{"compound": "AlGaIn2PSb3", "space_group": "P1", "method": "HISS+SOC", "remark": "doubtful: it includes the strain energy of another functional's geometry", "energy relative to the composition-weighted average of In2GaAlP4 and In2GaAlSb4 in their I-4 forms [meV per atom]": 29.31}